First-principles data

Within rev-vdW-DF2, the elementary step HfBr$_{2}$* + H* → HfBr* + HBr* on HfSi(210) with Si termination (b < c < a setting) (remark: the saddle is mainly another motion than the bond's breaking) is found to have a Hf-Br distance in the transition state (breaking bond) of 3.90 Å, a Br-H distance in the transition state (forming bond) of 1.50 Å, a magnitude of the transition state's imaginary frequency (rigid slab) of 302 cm-1, a net Bader charge on the adsorbate in the transition state of 0.29 e and a zero-point correction to the forward barrier of -0.05 eV.